First-principles data

freestanding (111)-oriented monoclinic Hf0.5Zr0.5O2 (P21/c) thin film with a thickness of 5 cation layers, Hf and Zr in alternate planes, with 3 H2O taken up on each face per 49 Å² cell by one-shot HSE06 on r²SCAN+rVV10 orbitals and geometries (remark: not checked against measurements; sensitive to the arrangement of H; the k-mesh can miss a band edge) => bulk-referenced EA on the higher-vacuum-level side of the slab 2.01 eV, bulk-based EA of the surface with the lower E_vac 1.97 eV
a free-standing (011) film of 8 cation layers cut from polar orthorhombic (Pca21) HfO2, polar axis c, at -3% biaxial strain, with 1 × (OH⁻ added on the positive face and H⁺ added on the negative face) per 35 Å² cell by HSE06 on r²SCAN+rVV10 geometries (remark: not checked against measurements; it may have no barrier to the lower form; sensitive to the arrangement of H; only metastable; the k-mesh can miss a band edge) => electron affinity E_vac − E_C (bulk E_C, surface with positive bound polarization charge) 1.90 eV, depth of the bulk conduction band minimum below the vacuum level of the negative polar face 1.08 eV
free-standing (111) slab of polar orthorhombic (Pca21) ZrO2 with 5 cation layers, polar axis c, with 2 × (F⁻ added on the positive face and O replaced by F on the negative face) per 46 Å² cell by r²SCAN+rVV10 (remark: not checked against measurements; the k-mesh can miss a band edge) => electron affinity E_vac − E_C (bulk E_C, surface with positive bound polarization charge) 2.24 eV, depth of the bulk conduction band minimum below the vacuum level of the negative polar face 2.23 eV